Computed values

near-interfacial V_O defect with one S atom added, a-HfO2 on a-InGaZnO4, 0.8 angstroms inside the InGaZnO4 (amorphous) from interface 1; r²SCAN (remark: one site in one model; the glass itself may hold the carrier; the passivant doesn't stay bonded at the defect; includes a wider rearrangement of the stack; the same calculation in HSE06 missed its lab check); +4/+2 CTL referenced to the VBM of amorphous InGaZnO4 1.42 eV